Calculated properties

HSE06 predicts that v_{Zr} in HZO (HfZrO4) (space group Pc) (total magnetic moment 1 μB for q = -1 and 0 μB for q = -2) has a configuration coordinate displacement ΔQ for the -1/-2 transition of 2.80 amu^½ Å and a maximum atomic displacement between charge states -1 and -2 of 0.26 Å.

HSE06 gives Au on Hf's site in monoclinic HfO2 (space group P21/c) (net spin 1 μB at charge 0 and 0 μB at charge -1) (remark: one charge is never the lowest (negative U)) a configuration coordinate displacement ΔQ for the 0/-1 transition of 3.39 amu^½ Å and a maximum atomic displacement between charge states 0 and -1 of 0.22 Å.

HISS predicts that Mn_{Si} in 4H-silicon carbide (at the h site of Si, total magnetic moment 2 μ_B for q = +1 and 3 μ_B for q = 0) has a configuration coordinate displacement ΔQ for the +1/0 transition of 0.77 amu^½ Å and a maximum atomic displacement between charge states +1 and 0 of 0.09 Å.

DD-r2SCAN predicts that C_{i} in monoclinic gallium(III) oxide (net magnetization 1 μB (q = +3), 0 μB (q = +2), metastable geometry for q = +3) (remark: one charge is never the lowest (negative U)) has a configuration coordinate displacement ΔQ for the +3/+2 transition of 5.89 amu^½ Å and a maximum atomic displacement between charge states +3 and +2 of 0.78 Å.

HISS gives a vanadium substitutional in silicon-I (total magnetic moment 1 μB for q = 0 and 2 μB for q = -1) (remark: the spin is unsure) a configuration coordinate displacement ΔQ for the 0/-1 transition of 0.62 amu^½ Å and a maximum atomic displacement between charge states 0 and -1 of 0.03 Å.

r2SCAN predicts that the Sn_{Ga}-v_{O} associate in IGZO (InGaZnO4) (space group P2/m) (cations ordered, O site, first shell of 2 Ga + 2 Zn with mean distance 1.99 Å, m_tot = 0 μB at q = +3 and 1 μB at q = +2, metastable (not lowest-energy) state at q = +3) (remark: one charge is never the lowest (negative U); the pair isn't bound at some charges; one charge would lose its carrier to a band) has a configuration coordinate displacement ΔQ for the +3/+2 transition of 5.42 amu^½ Å and a maximum atomic displacement between charge states +3 and +2 of 0.40 Å.

HISS gives Ag_{Zn} in wurtzite zinc(II) oxide (space group P63mc) (total magnetic moment 1 μB for q = 0 and 0 μB for q = -1) a configuration coordinate displacement ΔQ for the 0/-1 transition of 1.82 amu^½ Å and a maximum atomic displacement between charge states 0 and -1 of 0.19 Å.

HISS predicts that v_{N} in beta-silicon nitride (nitrogen site having 3 silicon neighbours, mean distance 1.73 Å, excess of spin-up over spin-down worth 0 μB at charge +1 and 1 μB at charge 0) has a configuration coordinate displacement ΔQ for the +1/0 transition of 2.41 amu^½ Å and a maximum atomic displacement between charge states +1 and 0 of 0.22 Å.